Simulation summary

## orthorhombic O4SnW, -2.4% equibiaxial strain in (010)
CHGNet 0.3.0 (machine-learned potential) results
energy relative to the unstrained cell: 8.952 meV/atom
mean in-plane stress, positive in tension: -4.385 GPa

## monoclinic ordered WS0.75Se0.5Te0.75 (Pm), +3% equibiaxial strain in (001)
rev-vdW-DF2 results
energy relative to the unstrained cell: 23.79 meV/atom
mean in-plane stress, positive in tension: 5.359 GPa

## α-CsI3Sn, uniaxial strain ε = +1.6% along [001]
GGA-PBEsol results
energy relative to the unstrained cell: 1.478 meV/atom
uniaxial stress, positive in tension: 0.645 GPa

## tetragonal ordered Hf0.75Zr0.25O2 (P-42m), -1.5% equibiaxial strain in (001)
PET-OMAD-S (machine-learned potential) results
energy relative to the unstrained cell: 8.848 meV/atom
mean in-plane stress, positive in tension: -8.905 GPa

## tetragonal AgZr2 (I4/mmm), uniaxial strain ε = +1% along [100]
MEAM (force field) results
energy relative to the unstrained cell: 0.309 meV/atom
uniaxial stress, positive in tension: 0.450 GPa

## rhombohedral ordered Ge1.5Si1.5N4 (R3), uniaxial strain ε = -1.2% along [0001]
MACE-MPA-0 (machine-learned potential) results
energy relative to the unstrained cell: 1.853 meV/atom
uniaxial stress, positive in tension: -4.682 GPa

## hexagonal In2S4Zn (P63mc), uniaxial strain ε = -1% along [1-100]
optB88-vdW results
energy relative to the unstrained cell: 0.472 meV/atom
uniaxial stress, positive in tension: -0.648 GPa

## trigonal As2K2S6Sn (P-3), uniaxial strain ε = -1.5% along [11-20]
PET-OMat-S (machine-learned potential) results
energy relative to the unstrained cell: 1.021 meV/atom
uniaxial stress, positive in tension: -0.797 GPa

## aurivilliusite (Hg2IO), uniaxial ε_[100] = +1.6%, ε⊥ = 0
PET-MAD-S 1.6+D3(BJ) (machine-learned potential) results
energy relative to the unstrained cell: 2.191 meV/atom
uniaxial stress, positive in tension: 1.712 GPa

## Cd2Sb2O7 (Fd-3m), -1% biaxial strain in the (001) plane
PET-OMat-S+D3(BJ) (machine-learned potential) results
energy relative to the unstrained cell: 2.264 meV/atom
mean in-plane stress, positive in tension: -2.910 GPa

## cubic O6Pb2SnTi (Fm-3m), uniaxial strain ε = +2% along [110]
GGA-PBE results
energy relative to the unstrained cell: 1.823 meV/atom
uniaxial stress, positive in tension: 2.668 GPa

## rhombohedral C7Si6Sn (R3m), +2% equibiaxial strain in (0001)
PET-OMat-S (machine-learned potential) results
energy relative to the unstrained cell: 12.89 meV/atom
mean in-plane stress, positive in tension: 8.790 GPa

## hexagonal Mg2Ni (P6222), +1% equibiaxial strain in (11-20)
MACE-MPA-0 (machine-learned potential) results
energy relative to the unstrained cell: 1.274 meV/atom
mean in-plane stress, positive in tension: 1.165 GPa

## TiSi3O8 (P3m1), +3% biaxial strain in the (10-10) plane
SevenNet-l3i5 (machine-learned potential) results
energy relative to the unstrained cell: 18.89 meV/atom
mean in-plane stress, positive in tension: 5.337 GPa

## hexagonal CrGe3La (P63/mmc), -1% equibiaxial strain in (0001)
CHGNet 0.3.0 (machine-learned potential) results
energy relative to the unstrained cell: 1.654 meV/atom
mean in-plane stress, positive in tension: -0.876 GPa

## monoclinic Al4N3P (Pm), +1.5% equibiaxial strain in (001)
PET-MAD-S 1.6 (machine-learned potential) results
energy relative to the unstrained cell: 5.137 meV/atom
mean in-plane stress, positive in tension: 4.365 GPa

## monoclinic Cu2S3Sn (Cc), +0.8% equibiaxial strain in (100)
GGA-PBEsol results
energy relative to the unstrained cell: 0.963 meV/atom
mean in-plane stress, positive in tension: 1.128 GPa

## triclinic AlF3H2O2Pb (P-1), +2.4% equibiaxial strain in (001)
CHGNet 0.3.0 (machine-learned potential) results
energy relative to the unstrained cell: 3.021 meV/atom
mean in-plane stress, positive in tension: 1.675 GPa

## rhombohedral CoNiO2 (R-3m), +2.4% biaxial (11-20) strain at constant perpendicular cell length
GGA-PBE results
remark: doubtful
energy relative to the unstrained cell: 13.63 meV/atom

## HgZnTe2 (R3m), +3% shear strain between [1-100] and [0001]
rev-vdW-DF2 results
energy relative to the unstrained cell: 1.110 meV/atom
shear stress: 0.368 GPa

## GeSi5C2 (R3m), -1% biaxial strain in the (0001) plane
GGA-PBEsol results
remark: doubtful
energy relative to the unstrained cell: 2.372 meV/atom

## rhombohedral ordered Mg0.5Zn0.5O (R-3m), -1.5% equibiaxial strain in (0001)
GGA-PBE results
energy relative to the unstrained cell: 5.217 meV/atom
mean in-plane stress, positive in tension: -5.422 GPa

## hcp Ru (P63/mmc), [0001], [1-100] shear strain component = +2.25%
MACE-MPA-0 (machine-learned potential) results
energy relative to the unstrained cell: 4.119 meV/atom
shear stress: 4.213 GPa

## Sc2Ge2Te5 (P-3m1), +2% uniaxial strain along [1-100]
PBEsol0 results
remark: doubtful: it includes the strain energy of another functional's geometry
energy relative to the unstrained cell: 4.828 meV/atom

## rhombohedral CN4Ti5 (R-3m), -2% equibiaxial strain in (11-20)
PET-OMat-S (machine-learned potential) results
energy relative to the unstrained cell: 13.60 meV/atom
mean in-plane stress, positive in tension: -11.53 GPa

## tetragonal AlCoFeNi (P4mm), [100], [001] shear strain component = +1.5%
EAM (force field) results
energy relative to the unstrained cell: 0.769 meV/atom
shear stress: 1.332 GPa

## Hf3Se5Te, sheet, -2.4% biaxial strain in its plane
MACE-MPA-0 (machine-learned potential) results
energy relative to the unstrained cell: 11.01 meV/atom
mean in-plane stress, positive in tension: -1.796 N/m

## beta-tridymite O2Si, [0001], [1-100] shear strain component = +1.5%
Vashishta (force field) results
energy relative to the unstrained cell: 0.252 meV/atom
shear stress: 0.314 GPa

## rhombohedral C2CoNiO6 (R-3), +1.6% biaxial (10-10) strain at constant perpendicular cell length
PET-OMat-S (machine-learned potential) results
energy relative to the unstrained cell: 4.058 meV/atom
mean in-plane stress, positive in tension: 4.100 GPa

## SiGe (Cm), +1.5% uniaxial strain along [100]
Tersoff (force field) results
energy relative to the unstrained cell: 1.837 meV/atom
uniaxial stress, positive in tension: 1.688 GPa

## wurtzite GaN, +2% equibiaxial strain in (0001)
Stillinger-Weber (force field) results
energy relative to the unstrained cell: 11.54 meV/atom
mean in-plane stress, positive in tension: 7.910 GPa

## monoclinic ordered Ge0.25Si0.75O2 (C2/m), +0.5% equibiaxial strain in (100)
rigid-ion Morse (force field) results
energy relative to the unstrained cell: 0.784 meV/atom
mean in-plane stress, positive in tension: 2.930 GPa